Calculated properties

Crystal	Case	Functional	Remark	Result
SiO<sub>2</sub>/4H-SiC (polar faces, model 2)	Si atom (bonded to 3 C at 1.98 to 2.00 Å; 0.0 Å from the defect's centre; 0.5 Å into the 4H-SiC from the interface at the Si face (0001) of 4H-SiC) at a Si dangling bond (backed by three C) (charge -1; 0.5 Å into the 4H-SiC from the interface at the Si face (0001) of 4H-SiC) in a stack	r2SCAN ΔSCF on HSE06 geometries	atoms' shifts narrowly missed their lab check; one small model of the interface; the frozen core made Si's shifts 12% too large in test molecules	ΔE<sub>B</sub>(Si 2p) relative to the mean E<sub>B</sub> inside the 4H-SiC without the defect -2.25 eV
Si3N4 on Si(001)	Si atom (bonded to 1 N at 1.87 Å and 3 Si at 2.35 to 2.43 Å; 1.9 Å from the defect's centre; 2.3 Å into the Si from the interface) at an N dangling bond (backed by two Si) (charge +1; 0.7 Å into the Si from the interface) in a stack	HSE06 ΔSCF	atoms' shifts narrowly missed their lab check; one small model of the interface; the frozen core made Si's shifts 12% too large in test molecules	binding-energy shift of the Si 2p photoemission line from its mean position in the defect-free Si interior 1.44 eV
Al<sub>2</sub>O<sub>3</sub>-on-SiO<sub>2</sub> dielectric stack on the (001) surface of silicon	Si atom (bonded to 1 O at 1.66 Å and 3 Si at 2.33 to 2.45 Å; 0.6 Å into the Si from the Si/SiO2 interface at the channel's upper face) in a stack	r2SCAN ΔSCF on HSE06 geometries	atoms' shifts narrowly missed their lab check; one small model of the interface; the frozen core made Si's shifts 12% too large in test molecules	ΔE<sub>B</sub>(Si 2p) referenced to the average line position inside the silicon 1.04 eV
SiO<sub>2</sub>/Si(001) under 1.5% biaxial compressive strain	Si atom (bonded to 1 O at 1.66 Å and 3 Si at 2.28 to 2.54 Å; 1.3 Å from the defect's centre; 0.9 Å into the Si from the interface) at an O vacancy (charge 0; 0.4 Å into the Si from the interface) in a stack	PBEsol ΔSCF on HSE06 geometries	atoms' shifts narrowly missed their lab check; one small model of the interface; the frozen core made Si's shifts 12% too large in test molecules	binding-energy shift of the Si 2p photoemission line from its mean position in the defect-free Si interior 0.77 eV; initial-state term of the Si 2p XPS chemical shift, measured from the mean peak position within the Si layer of the defect-free model 0.53 eV; contribution of final-state effects to ΔE<sub>B</sub>(Si 2p), measured from the mean E<sub>B</sub> inside the Si without the defect 0.24 eV
amorphous HfO2 on amorphous SiO2	Si atom (bonded to 4 O at 1.57 to 1.74 Å; 2.2 Å from the defect's centre; 1.6 Å into the amorphous SiO2 from the interface) at an O vacancy (charge +2; 3.1 Å into the amorphous SiO2 from the interface) in a stack	HSE06 ΔSCF	atoms' shifts narrowly missed their lab check; one small model of the interface; includes a wider rearrangement of the stack; the frozen core made Si's shifts 12% too large in test molecules; not converged with the cell's size	silicon 2p binding energy minus its average over the interior of the amorphous SiO<sub>2</sub> lacking the defect 0.72 eV
SiO<sub>2</sub> on the (110) surface of Si<sub>0.75</sub>Ge<sub>0.25</sub> constrained in plane to the silicon lattice	Si atom (bonded to 1 H at 1.47 Å, 2 O at 1.62 to 1.63 Å and 1 Si at 2.33 Å; 1.4 Å into the amorphous SiO2 from the interface) in a stack	PBEsol ΔSCF on HSE06 geometries	atoms' shifts narrowly missed their lab check; one small model of the interface; the frozen core made Si's shifts 12% too large in test molecules; includes this model's interface dipole	ΔBE(Si 2p) vs. the Si<sub>0.75</sub>Ge<sub>0.25</sub> interior mean 1.72 eV; initial-state component of the silicon 2p chemical shift from the mean peak position inside the Si<sub>0.75</sub>Ge<sub>0.25</sub> 0.51 eV; final-state screening component of the Si 2p XPS shift from the mean line in the bulk-like region of the Si<sub>0.75</sub>Ge<sub>0.25</sub> 1.21 eV
Si	substitutional S paired with Cl in an interstitial position, charge +1, atom: Si with 3 Si at 2.33 to 2.38 Å, 1 S at 2.34 Å and 1 Cl at 3.00 Å, 2.3 Å from the defect	HSE06 ΔSCF on r2SCAN geometries	such values missed their lab check; one k-point can split like atoms by about 0.3 eV; the frozen core may make Si's shifts 10 to 20% too large	Si 2p core-level shift relative to the perfect crystal 1.10 eV
GaN(1-100) with an overlayer of SiO<sub>2</sub>	Si atom (bonded to 4 O at 1.58 to 1.63 Å; 5.9 Å into the amorphous SiO2 from the interface) in a stack	r2SCAN ΔSCF on HSE06 geometries	atoms' shifts narrowly missed their lab check; one small model of the interface; the frozen core made Si's shifts 12% too large in test molecules	Si 2p chemical shift from the average binding energy in the bulk-like region of the amorphous SiO<sub>2</sub> -0.04 eV